Relaxed structures from a DFT study of these cases:
- a regular Si-Si bond with added Cl near the interface of nitrided SiO2 on Si(001)
- a regular Si-Si bond near the interface of nitrided SiO2 on Si(001)

They can include metastable forms and reference structures, such as a clean host or a free molecule. Learned potentials proposed many of the starting structures, and made any amorphous part.

A periodic cell (ClH5N9O79Si169, charge +1), relaxed in r2SCAN:
263
Lattice="12.1738 0 0 0 12.1738 0 0.1774 0.0424 29.7856" pbc="T T T"
O 0.751 5.773 0.128
O 4.863 9.847 0.168
O 7.213 2.592 0.306
Si 10.691 11.729 0.336
Si 1.607 0.29 0.369
Si 4.042 5.388 0.542
Si 8.76 3.056 0.55
O 1.304 3.417 0.635
Si 10.774 7.88 0.597
Si 6.359 10.371 0.608
Si 5.779 1.913 0.659
Si 8.492 6.998 0.726
Si 3.42 9.277 0.725
Si 0.082 6.339 1.555
Si 9.791 1.268 1.728
Si 1.417 2.214 1.739
Si 10.944 9.878 1.804
Si 4.857 3.667 1.891
Si 8.615 4.967 1.883
Si 3.766 7.289 1.873
Si 7.354 8.649 1.896
Si 6.102 0.039 2
Si 2.418 10.936 1.963
Si 11.646 1.844 3.089
Si 10.568 5.436 3.081
Si 1.848 6.752 3.117
Si 8.029 0.616 3.207
Si 3.085 2.971 3.24
Si 6.741 4.321 3.186
Si 5.567 7.917 3.235
Si 9.17 9.283 3.24
Si 0.597 10.299 3.24
Si 4.24 11.638 3.293
Si 9.867 7.322 4.433
Si 0.039 0.027 4.515
Si 7.383 2.473 4.52
Si 11.063 3.646 4.513
Si 2.438 4.88 4.476
Si 6.157 6.103 4.589
Si 1.258 8.502 4.576
Si 4.903 9.756 4.56
Si 8.582 11.028 4.649
Si 3.705 1.246 4.674
Si 1.841 0.624 5.934
Si 5.58 1.855 5.93
Si 9.214 3.074 5.874
Si 0.671 4.271 5.9
Si 4.28 5.483 5.866
Si 8.04 6.713 5.851
Si 11.611 7.909 5.909
Si 3.092 9.128 5.916
Si 6.727 10.378 5.928
Si 10.435 11.61 5.945
Si 8.61 4.898 7.246
Si 7.387 8.525 7.228
Si 6.146 0.024 7.294
Si 9.813 1.265 7.27
Si 1.271 2.466 7.282
Si 4.924 3.681 7.255
Si 0.058 6.09 7.266
Si 3.698 7.291 7.262
Si 11.029 9.749 7.266
Si 2.481 10.962 7.258
Si 7.994 0.625 8.619
Si 11.625 1.866 8.64
Si 3.108 3.065 8.63
Si 6.76 4.295 8.597
Si 10.419 5.498 8.63
Si 1.883 6.684 8.64
Si 5.554 7.903 8.585
Si 9.192 9.141 8.61
Si 0.684 10.341 8.625
Si 4.3 11.584 8.62
Si 7.384 2.461 9.95
Si 4.923 9.732 9.937
Si 3.692 1.234 9.982
Si 11.04 3.693 9.999
Si 2.516 4.875 10.029
Si 6.143 6.1 9.982
Si 9.794 7.321 9.986
Si 1.285 8.518 9.986
Si 8.591 10.963 9.969
Si 0.077 12.184 9.954
Si 5.549 1.845 11.284
Si 9.203 3.092 11.319
Si 7.966 6.684 11.34
Si 11.622 7.938 11.336
Si 3.125 9.105 11.332
Si 6.741 10.345 11.291
Si 10.438 11.563 11.301
Si 1.871 0.614 11.351
Si 0.687 4.257 11.387
Si 4.343 5.52 11.399
Si 9.865 1.246 12.602
Si 6.107 12.174 12.623
Si 5.011 3.652 12.678
Si 8.594 4.878 12.733
Si 0.085 6.127 12.686
Si 7.3 8.509 12.656
Si 11.028 9.77 12.706
Si 2.489 10.927 12.657
Si 1.279 2.411 12.764
Si 3.72 7.352 12.801
Si 8 0.665 13.846
Si 3.202 3.035 14.005
Si 10.455 5.516 14.035
Si 9.144 9.098 13.957
Si 4.293 11.539 14.007
Si 11.579 1.789 14.121
Si 6.803 4.219 14.128
Si 1.84 6.733 14.123
Si 0.704 10.327 14.074
Si 5.573 7.952 14.174
Si 8.287 10.94 15.139
Si 2.568 4.846 15.329
Si 3.782 1.2 15.354
Si 7.466 2.319 15.413
Si 11.079 3.737 15.421
Si 9.778 7.331 15.355
Si 6.174 6.029 15.492
Si 4.93 9.851 15.528
Si 12.244 12.095 15.486
Si 1.174 8.534 15.56
H 9.543 11.525 15.897
Si 5.759 1.269 16.633
Si 0.932 3.873 16.648
Si 1.887 0.874 16.699
Si 4.181 5.818 16.727
Si 7.93 6.966 16.712
Si 10.697 10.707 16.747
Si 6.544 11.197 16.713
Si 9.347 2.924 16.75
Si 11.296 8.329 16.819
Si 3.164 8.879 16.804
O 3.701 7.353 17.02
O 7.263 8.489 17.005
O 1.452 2.394 17.16
Cl 10.735 1.627 17.674
O 0.761 4.849 17.93
H 5.575 1.807 18.007
O 2.281 12.133 18.005
O 8.692 3.558 18.13
O 4.227 5.163 18.223
N 7.205 10.799 18.323
N 9.985 10.987 18.298
N 3.007 9.486 18.445
Si 7.052 9.089 18.515
O 0.392 10.414 18.489
Si 1.957 10.783 18.843
Si 8.385 6.644 19.006
O 5.568 8.752 19.014
Si 8.52 11.655 19.034
O 8.264 1.12 19.119
Si 11.151 7.487 19.25
O 8.118 8.242 19.414
Si 11.217 10.471 19.41
Si 8.306 2.728 19.499
Si 0.835 5.224 19.494
O 7.144 5.761 19.529
N 9.94 6.2 19.638
O 0.415 6.799 19.603
Si 4.076 8.745 19.614
Si 3.8 5.596 19.738
O 3.718 7.201 19.94
O 6.832 3.208 20.009
O 2.324 5.004 20.074
O 11.871 4.351 20.245
N 10.984 8.947 20.207
O 1.966 11.038 20.431
O 11.297 11.695 20.466
Si 6.519 4.706 20.584
O 8.716 11.223 20.59
Si 10.355 4.788 20.672
O 4.925 4.932 20.695
N 9.37 3.294 20.764
O 4.047 9.629 20.975
Si 10.016 11.674 21.477
Si 2.917 10.574 21.661
Si 10.694 8.965 21.925
O 7.328 5.025 21.954
O 9.779 0.906 22.125
O 10.491 5.343 22.205
Si 9.266 2.418 22.306
O 3.47 11.94 22.311
O 9.392 8.126 22.354
O 10.381 10.474 22.468
O 11.998 8.464 22.732
O 2.145 9.69 22.755
O 7.8 2.265 23.019
O 5.836 0.49 23.11
O 10.341 3.033 23.323
Si 7.001 5.652 23.411
Si 10.973 4.503 23.514
O 5.409 5.481 23.469
Si 4.293 0.314 23.578
O 0.406 4.427 23.594
O 7.329 7.232 23.579
Si 0.965 9.116 23.682
Si 8.649 8.155 23.809
Si 6.973 1.242 23.995
O 2.865 5.251 24.025
O 3.842 1.772 24.16
O 8.337 9.666 24.328
O 7.946 0.111 24.567
O 7.769 4.799 24.553
O 1.482 7.933 24.648
O 0.405 10.309 24.6
Si 1.539 4.635 24.72
Si 4.343 5.425 24.653
H 9.515 7.507 24.785
O 4.115 11.387 24.751
O 10.355 5.069 24.888
O 10.29 11.428 25.089
O 6.172 1.967 25.243
Si 8.724 11.012 25.165
Si 4.61 2.459 25.446
O 4.628 4.08 25.511
O 4.522 6.786 25.505
O 1.853 3.291 25.552
Si 8.971 4.662 25.64
Si 11.669 10.937 25.765
O 1.032 5.645 25.852
O 5.345 9.389 25.89
Si 0.893 7.223 25.981
O 9.057 3.161 26.243
O 11.497 7.49 26.213
Si 4.332 10.64 26.152
Si 5.263 7.863 26.466
O 0.351 12.091 26.495
O 2.957 9.976 26.722
O 8.35 10.784 26.716
O 6.75 7.375 26.791
N 3.753 2.039 26.901
O 8.733 5.675 26.854
O 11.274 9.911 26.943
Si 2.278 2.94 27.079
O 1.701 7.727 27.271
O 9.217 8.224 27.282
Si 10.816 8.428 27.335
O 4.831 11.738 27.251
O 10.787 1.507 27.485
Si 8.153 7.027 27.492
Si 9.385 2.287 27.578
Si 2.862 8.713 27.747
Si 12.234 0.868 27.775
N 8.222 1.071 27.845
H 7.256 1.367 27.775
O 1.143 2.046 27.765
O 4.301 7.948 27.772
Si 4.196 0.841 28.048
O 2.341 4.264 28.038
Si 8.43 11.573 28.127
O 9.523 3.335 28.827
O 11.361 8.085 28.802
O 9.849 11.346 28.902
O 2.936 0.407 28.972
O 5.339 1.475 29.004
O 7.282 10.876 29.027
O 7.928 6.795 29.061
H 5.132 5.629 29.171
N 0.203 0.115 29.35
O 2.556 9.175 29.251
Si 2.099 4.71 29.596

A periodic cell (ClH5N9O79Si169, net moment 1 μB), relaxed in r2SCAN:
263
Lattice="12.1738 0 0 0 12.1738 0 0.1774 0.0424 29.7856" pbc="T T T"
O 0.748 5.765 0.128
O 4.863 9.842 0.164
O 7.216 2.591 0.304
Si 10.697 11.714 0.331
Si 1.611 0.284 0.367
Si 4.035 5.378 0.547
Si 8.766 3.045 0.554
O 1.289 3.406 0.64
Si 10.769 7.877 0.596
Si 6.361 10.359 0.61
Si 5.784 1.91 0.665
Si 8.489 6.988 0.727
Si 3.416 9.274 0.716
Si 0.079 6.338 1.555
Si 9.794 1.256 1.73
Si 1.413 2.206 1.746
Si 10.945 9.872 1.81
Si 4.857 3.662 1.9
Si 8.616 4.96 1.885
Si 3.76 7.287 1.87
Si 7.351 8.64 1.901
Si 6.107 0.034 2.001
Si 2.421 10.932 1.963
Si 11.644 1.842 3.098
Si 10.564 5.44 3.088
Si 1.843 6.754 3.119
Si 8.03 0.618 3.215
Si 3.081 2.97 3.249
Si 6.741 4.324 3.195
Si 5.559 7.918 3.24
Si 9.167 9.285 3.244
Si 0.598 10.302 3.245
Si 4.242 11.641 3.297
Si 9.861 7.329 4.443
Si 0.04 0.028 4.527
Si 7.384 2.479 4.531
Si 11.06 3.651 4.521
Si 2.434 4.884 4.484
Si 6.152 6.107 4.599
Si 1.258 8.506 4.583
Si 4.902 9.761 4.567
Si 3.705 1.247 4.686
Si 8.583 11.03 4.657
Si 5.579 1.866 5.945
Si 9.213 3.087 5.889
Si 0.666 4.282 5.912
Si 4.273 5.492 5.88
Si 8.031 6.727 5.866
Si 11.608 7.92 5.916
Si 3.091 9.137 5.926
Si 6.727 10.385 5.936
Si 1.84 0.625 5.952
Si 10.434 11.618 5.957
Si 6.149 0.032 7.302
Si 9.812 1.275 7.284
Si 1.266 2.475 7.292
Si 4.922 3.696 7.274
Si 8.61 4.917 7.263
Si 0.051 6.106 7.278
Si 3.697 7.306 7.276
Si 7.381 8.541 7.251
Si 11.03 9.757 7.28
Si 2.477 10.963 7.284
Si 7.993 0.636 8.634
Si 3.098 3.079 8.644
Si 6.76 4.322 8.617
Si 1.873 6.716 8.649
Si 5.544 7.923 8.612
Si 9.195 9.156 8.627
Si 4.307 11.594 8.631
Si 11.623 1.879 8.657
Si 10.415 5.526 8.654
Si 0.674 10.348 8.657
Si 0.068 0.025 9.98
Si 3.69 1.242 9.985
Si 7.377 2.478 9.957
Si 11.035 3.713 10.01
Si 2.511 4.911 10.024
Si 6.161 6.132 10.015
Si 9.796 7.351 10.024
Si 1.265 8.525 10.035
Si 4.913 9.752 9.972
Si 8.599 10.976 9.987
Si 5.537 1.865 11.287
Si 9.196 3.102 11.326
Si 6.754 10.346 11.307
Si 10.434 11.585 11.339
Si 1.877 0.623 11.364
Si 0.687 4.3 11.384
Si 4.334 5.558 11.394
Si 7.981 6.725 11.397
Si 11.605 7.958 11.416
Si 3.095 9.156 11.375
Si 9.843 1.27 12.63
Si 6.113 12.187 12.598
Si 1.315 2.458 12.72
Si 4.991 3.688 12.666
Si 7.349 8.561 12.735
Si 2.432 10.961 12.746
Si 8.596 4.879 12.75
Si 12.219 6.112 12.752
Si 3.73 7.394 12.799
Si 11.014 9.812 12.785
Si 7.962 0.664 13.857
Si 3.191 3.085 14.013
Si 4.306 11.562 13.996
Si 11.647 1.844 14.051
Si 6.77 4.258 14.109
Si 10.43 5.419 14.136
Si 1.84 6.805 14.102
Si 9.161 9.193 14.095
Si 5.576 7.995 14.193
Si 0.636 10.4 14.233
Si 3.856 1.246 15.287
Si 2.566 4.94 15.299
Si 8.477 11.116 15.309
Si 7.417 2.371 15.358
Si 9.794 7.299 15.366
Si 11.072 3.579 15.521
Si 6.174 6.06 15.492
Si 4.949 9.899 15.54
Si 12.117 0.086 15.56
Si 1.181 8.546 15.607
Si 5.758 1.293 16.629
Si 0.975 3.949 16.637
Si 9.366 2.407 16.683
Si 4.183 5.861 16.725
Si 7.941 6.979 16.715
Si 6.585 11.227 16.706
Si 10.04 12.147 16.704
Si 3.184 8.922 16.802
Si 11.377 8.066 16.885
O 1.776 2.528 16.988
O 3.725 7.397 17.041
O 7.254 8.491 17.011
H 10.793 9.434 16.952
Si 1.192 1.039 17.321
H 5.558 1.876 17.982
O 0.778 4.855 17.974
O 2.259 12.196 18.043
O 8.986 3.205 18.109
O 4.207 5.186 18.215
N 9.925 11.302 18.262
N 3.012 9.526 18.447
O 0.392 10.465 18.416
N 7.149 10.794 18.365
Si 7.029 9.087 18.519
Cl 12.006 1.632 18.788
Si 1.934 10.8 18.847
Si 8.406 6.67 19.01
O 5.556 8.703 19.025
Si 8.441 11.644 19.115
Si 11.182 7.435 19.237
Si 11.159 10.532 19.231
O 8.18 1.075 19.303
O 8.118 8.26 19.416
Si 8.368 2.678 19.515
Si 0.85 5.209 19.548
O 7.141 5.812 19.515
Si 4.062 8.745 19.61
Si 3.8 5.602 19.737
N 9.941 6.176 19.667
O 0.43 6.778 19.709
O 6.894 3.268 19.905
O 3.679 7.205 19.949
O 2.345 4.974 20.107
N 10.931 8.968 20.06
O 11.884 4.352 20.311
O 1.945 11.02 20.445
Si 6.542 4.724 20.539
O 11.291 11.585 20.467
O 8.694 11.119 20.634
Si 10.356 4.778 20.705
O 4.947 4.938 20.672
N 9.393 3.271 20.798
O 4.049 9.63 20.974
Si 10.019 11.609 21.465
Si 2.915 10.57 21.657
Si 10.706 8.966 21.802
O 7.341 5.001 21.926
O 9.795 0.856 22.103
Si 9.307 2.371 22.313
O 10.467 5.315 22.252
O 9.425 8.103 22.276
O 3.466 11.942 22.306
O 10.385 10.424 22.474
O 12.042 8.47 22.575
O 2.179 9.691 22.782
O 7.844 2.232 23.042
O 5.836 0.511 23.077
O 10.392 2.974 23.334
Si 7.037 5.626 23.385
Si 10.985 4.46 23.533
O 5.442 5.481 23.465
Si 4.301 0.32 23.56
O 0.42 4.425 23.603
O 7.396 7.197 23.562
Si 0.941 9.099 23.614
Si 8.72 8.126 23.748
Si 6.981 1.219 23.987
O 2.891 5.23 24.005
O 3.847 1.773 24.155
O 8.377 9.616 24.319
O 7.793 4.76 24.528
O 0.357 10.274 24.547
O 7.903 0.048 24.563
Si 4.366 5.416 24.637
O 1.407 7.902 24.593
Si 1.566 4.629 24.713
H 9.619 7.485 24.701
O 4.157 11.398 24.744
O 10.374 5.004 24.922
O 10.274 11.438 25.084
O 6.18 1.947 25.238
Si 8.722 10.973 25.153
Si 4.623 2.452 25.439
O 1.872 3.282 25.546
O 4.652 4.074 25.503
O 4.52 6.784 25.485
Si 8.968 4.621 25.64
Si 11.653 10.909 25.731
O 1.089 5.64 25.858
O 5.356 9.383 25.89
Si 0.88 7.212 25.959
Si 4.354 10.646 26.144
O 11.483 7.417 26.231
O 9.036 3.123 26.251
Si 5.257 7.854 26.457
O 0.345 12.044 26.483
O 2.97 9.995 26.706
O 8.356 10.749 26.71
O 8.705 5.639 26.846
O 6.732 7.349 26.802
N 3.767 2.033 26.897
O 11.255 9.865 26.891
Si 2.284 2.922 27.073
O 1.681 7.772 27.231
O 9.205 8.186 27.263
Si 10.803 8.392 27.321
O 4.849 11.735 27.255
O 10.792 1.481 27.474
Si 8.139 6.995 27.487
Si 9.387 2.255 27.582
O 1.148 2.011 27.733
Si 2.855 8.73 27.726
Si 12.237 0.835 27.757
H 7.261 1.332 27.784
O 4.282 7.943 27.753
N 8.227 1.037 27.854
Si 4.207 0.837 28.048
O 2.335 4.237 28.047
Si 8.439 11.538 28.122
O 9.533 3.306 28.827
O 11.345 8.092 28.8
O 9.863 11.318 28.894
O 2.944 0.406 28.971
O 5.344 1.474 29.008
O 7.294 10.844 29.028
O 7.93 6.774 29.061
H 5.121 5.619 29.172
O 2.556 9.183 29.235
N 0.209 0.099 29.341
Si 2.092 4.695 29.601

A periodic cell (ClH5N9O79Si169, net moment 1 μB), relaxed in r2SCAN:
263
Lattice="12.1738 0 0 0 12.1738 0 0.1774 0.0424 29.7856" pbc="T T T"
O 0.752 5.768 0.13
O 4.864 9.842 0.165
O 7.219 2.591 0.306
Si 10.699 11.717 0.333
Si 1.614 0.285 0.366
Si 4.039 5.379 0.548
Si 8.768 3.046 0.555
O 1.293 3.409 0.641
Si 10.773 7.877 0.591
Si 6.36 10.361 0.61
Si 5.785 1.911 0.665
Si 8.493 6.991 0.726
Si 3.417 9.274 0.718
Si 0.081 6.339 1.556
Si 9.797 1.258 1.732
Si 1.417 2.206 1.746
Si 10.948 9.872 1.807
Si 4.86 3.662 1.901
Si 8.619 4.962 1.885
Si 3.763 7.287 1.871
Si 7.353 8.641 1.901
Si 6.108 0.034 2.001
Si 2.423 10.934 1.963
Si 11.649 1.842 3.099
Si 10.567 5.44 3.089
Si 1.846 6.754 3.121
Si 8.032 0.617 3.215
Si 3.085 2.969 3.249
Si 6.744 4.323 3.196
Si 5.562 7.917 3.24
Si 9.171 9.284 3.243
Si 0.601 10.302 3.244
Si 4.245 11.641 3.297
Si 9.864 7.329 4.444
Si 0.043 0.027 4.528
Si 7.387 2.476 4.531
Si 11.064 3.65 4.521
Si 2.437 4.884 4.484
Si 6.156 6.106 4.599
Si 1.261 8.506 4.583
Si 4.906 9.761 4.566
Si 3.709 1.247 4.687
Si 8.587 11.029 4.657
Si 5.583 1.864 5.947
Si 9.216 3.082 5.888
Si 0.671 4.279 5.912
Si 4.278 5.49 5.88
Si 8.034 6.725 5.867
Si 11.611 7.919 5.915
Si 3.096 9.137 5.925
Si 6.731 10.383 5.937
Si 1.845 0.623 5.952
Si 10.438 11.616 5.957
Si 6.151 0.028 7.304
Si 9.816 1.272 7.284
Si 1.273 2.471 7.294
Si 4.926 3.693 7.275
Si 8.612 4.912 7.261
Si 0.055 6.104 7.275
Si 3.702 7.306 7.274
Si 7.384 8.539 7.252
Si 11.033 9.756 7.28
Si 2.483 10.961 7.284
Si 7.995 0.633 8.634
Si 3.106 3.073 8.648
Si 6.763 4.319 8.618
Si 10.419 5.519 8.648
Si 1.879 6.713 8.644
Si 5.548 7.922 8.616
Si 9.197 9.153 8.628
Si 4.311 11.589 8.638
Si 11.629 1.874 8.656
Si 0.68 10.344 8.655
Si 0.076 0.02 9.979
Si 3.698 1.235 9.995
Si 7.381 2.475 9.957
Si 11.042 3.71 10.007
Si 2.516 4.909 10.019
Si 6.164 6.13 10.016
Si 9.8 7.342 10.016
Si 1.272 8.521 10.03
Si 4.913 9.747 9.983
Si 8.599 10.973 9.988
Si 5.55 1.859 11.297
Si 9.202 3.101 11.32
Si 6.757 10.345 11.317
Si 10.438 11.577 11.332
Si 1.88 0.618 11.37
Si 0.695 4.298 11.38
Si 4.336 5.555 11.393
Si 7.988 6.723 11.395
Si 11.611 7.941 11.401
Si 3.093 9.146 11.386
Si 9.861 1.271 12.616
Si 6.125 12.179 12.62
Si 1.323 2.46 12.722
Si 4.991 3.689 12.663
Si 8.604 4.878 12.746
Si 7.352 8.557 12.741
Si 12.23 6.107 12.75
Si 3.728 7.38 12.81
Si 11.011 9.788 12.759
Si 2.427 10.954 12.756
Si 8.007 0.654 13.867
Si 11.65 1.846 14.047
Si 3.206 3.071 14.017
Si 4.312 11.548 14.003
Si 6.771 4.261 14.095
Si 10.436 5.423 14.128
Si 1.844 6.772 14.123
Si 9.179 9.183 14.098
Si 5.582 7.981 14.195
Si 0.604 10.378 14.216
Si 3.812 1.212 15.331
Si 7.397 2.365 15.334
Si 2.54 4.891 15.336
Si 8.529 11.108 15.307
Si 9.801 7.292 15.375
Si 12.194 0.101 15.539
Si 11.059 3.588 15.518
Si 6.171 6.046 15.497
Si 4.984 9.891 15.54
Si 1.187 8.54 15.6
Si 5.772 1.28 16.617
Si 1.939 0.927 16.684
Si 9.293 2.517 16.683
Si 0.94 3.891 16.688
Si 4.174 5.837 16.729
Si 7.938 6.972 16.718
Si 6.641 11.228 16.713
Si 3.197 8.91 16.804
Si 11.385 8.069 16.892
O 3.727 7.38 17.026
O 7.248 8.483 17.019
H 10.795 9.436 16.958
O 1.666 2.486 17.137
Si 10.465 0.422 17.167
H 5.582 1.864 17.972
O 0.757 4.858 17.985
O 2.332 12.145 17.965
O 8.851 3.311 18.092
O 4.211 5.18 18.227
N 9.944 11.316 18.263
N 3.003 9.502 18.445
O 0.398 10.467 18.41
N 7.167 10.785 18.372
Si 7.028 9.078 18.529
Cl 11.52 1.66 18.608
Si 1.945 10.813 18.808
Si 8.401 6.652 19.011
O 5.552 8.708 19.033
Si 8.45 11.657 19.106
Si 11.181 7.427 19.24
Si 11.18 10.519 19.244
O 8.189 1.095 19.256
O 8.11 8.242 19.424
Si 8.335 2.702 19.51
O 7.145 5.779 19.514
Si 0.843 5.201 19.559
Si 4.053 8.743 19.613
Si 3.795 5.599 19.746
N 9.941 6.172 19.663
O 0.423 6.771 19.729
O 6.858 3.243 19.955
O 3.676 7.202 19.954
O 2.341 4.97 20.112
N 10.927 8.965 20.063
O 11.881 4.334 20.317
O 1.973 11.073 20.401
O 11.319 11.584 20.47
Si 6.531 4.718 20.559
O 8.705 11.148 20.628
Si 10.352 4.775 20.701
O 4.939 4.946 20.692
N 9.369 3.288 20.79
O 4.034 9.633 20.974
Si 10.037 11.626 21.458
Si 2.902 10.594 21.633
Si 10.69 8.97 21.806
O 7.337 5.016 21.937
O 9.812 0.873 22.092
O 10.466 5.325 22.245
Si 9.3 2.381 22.302
O 9.399 8.118 22.27
O 3.46 11.951 22.305
O 10.381 10.434 22.468
O 12.014 8.461 22.592
O 2.132 9.72 22.74
O 7.839 2.23 23.032
O 5.832 0.509 23.081
O 10.378 2.989 23.328
Si 7.031 5.635 23.397
Si 10.98 4.471 23.527
O 5.436 5.489 23.473
Si 4.295 0.323 23.56
O 0.415 4.428 23.601
O 7.388 7.205 23.581
Si 0.928 9.108 23.606
Si 8.712 8.136 23.751
Si 6.978 1.223 23.985
O 2.886 5.234 24.005
O 3.844 1.777 24.156
O 8.371 9.626 24.322
O 7.785 4.762 24.536
O 7.903 0.058 24.567
Si 4.359 5.421 24.642
O 1.423 7.917 24.581
O 0.351 10.275 24.553
Si 1.559 4.635 24.712
H 9.624 7.498 24.693
O 4.147 11.399 24.743
O 10.369 5.016 24.917
O 10.273 11.445 25.088
O 6.179 1.956 25.235
Si 8.72 10.981 25.156
Si 4.621 2.457 25.439
O 1.864 3.29 25.549
O 4.646 4.079 25.507
O 4.513 6.788 25.494
Si 8.968 4.627 25.641
Si 11.651 10.916 25.736
O 1.083 5.654 25.85
Si 0.886 7.228 25.945
O 5.353 9.387 25.89
Si 4.352 10.651 26.144
O 11.489 7.444 26.212
O 9.042 3.129 26.252
Si 5.256 7.859 26.459
O 0.348 12.052 26.482
O 2.971 10.004 26.715
O 8.354 10.755 26.713
O 8.707 5.644 26.849
O 6.732 7.354 26.802
N 3.765 2.038 26.897
O 11.253 9.88 26.905
Si 2.283 2.929 27.074
O 1.684 7.78 27.223
O 9.208 8.191 27.258
Si 10.806 8.4 27.316
O 4.853 11.743 27.251
O 10.793 1.484 27.478
Si 8.141 7.002 27.486
Si 9.389 2.259 27.584
O 1.149 2.017 27.739
Si 2.856 8.735 27.729
Si 12.239 0.839 27.759
H 7.262 1.338 27.778
O 4.284 7.95 27.758
N 8.227 1.042 27.854
Si 4.207 0.842 28.047
O 2.336 4.243 28.047
Si 8.439 11.543 28.124
O 9.535 3.31 28.829
O 11.346 8.084 28.793
O 9.86 11.323 28.899
O 2.945 0.406 28.969
O 5.343 1.479 29.008
O 7.292 10.849 29.029
O 7.933 6.782 29.06
H 5.125 5.62 29.174
O 2.554 9.181 29.239
N 0.211 0.101 29.342
Si 2.095 4.698 29.602
